compound & symmetry & system & functional & remark & result \\
\hline
MgSc₂Au₄In(112̄0) & No. 166 & slab thickness = 4.7 Å & SOGGA & - & computed electronic band gap 0.00 eV \\
Pd₆Sb₂P & No. 157 & neutral vacancy on the palladium sublattice (V_Pd) (11-fold site), calculated in a cell of 27 atoms & AM05 & - & DOS near EF (about ±0.4 eV) 0.497 states/eV per atom \\
BaPd₂InAl & No. 67 & lanthanum on the barium site (La_Ba), on 1 of 6 sublattice sites & r2SCAN & - & DOS near EF (about ±0.4 eV) 0.515 states/eV per atom \\
Ti2AlN & P63/mmc & Nb substituting for Ti, 1 in 16 & N12 & - & DOS near EF (about ±0.4 eV) 0.461 states/eV per atom \\
SrMgAgAl₂ & No. 44 & - & r2SCAN & - & lattice parameter a 4.423 Å; lattice parameter b 4.556 Å; unit cell dimension c 11.60 Å \\
Sc2IrNi2Pt & C2/m & - & r2SCAN & - & Ni–neighbour distance averaged over the 6 closest atoms 2.483 Å; Pt–neighbour distance averaged over the 6 closest atoms 2.561 Å \\
Sr₂Sn₂Se₃S & No. 8 & - & MN15 & doubtful: it includes the strain energy of another functional's geometry & ΔE_mix vs. Cm SrSnS₂ and Cm SrSnSe₂ -6.087 meV atom⁻¹ \\
full-Heusler MnFe₂Si & - & calcium on the manganese site (Ca_Mn), on 1 of 8 sublattice sites & PBEsol & - & DOS near EF (about ±0.4 eV) 0.719 states/eV per atom; degree of spin polarisation around EF 71.54 %; total spin moment per cell 19 μ_B; maximum spin magnetic moment on a single atom 2.560 μ_B \\
NbCoGe & P63mc & (11-20) surface, 8.0 Å film & PBEsol & - & DOS near EF (about ±0.2 eV) 0.889 states/eV per atom \\
Mn₃Sn(101̄0) & No. 194 & slab thickness = 4.6 Å & LDA & doubtful: the run may have ended in a false, metastable or unconverged electronic or spin state & DOS near EF (about ±0.2 eV) 2.204 states/eV per atom; maximum spin magnetic moment on a single atom 0.000 μ_B \\
LiPoO₂Br & No. 11 & - & r2SCAN+rVV10 & doubtful & directionally averaged hole effective mass (harmonic mean) 2.089 m_0 \\
AgInSe₂ & No. 166 & calcium on the indium site (Ca_In), Ca doping level: 14.3% & r2SCAN & - & lattice parameter a 3.995 Å; unit cell dimension c 19.70 Å; average distance from the dopant site to its 6 nearest neighbors 2.954 Å; relative change in volume per atom 0.572 % \\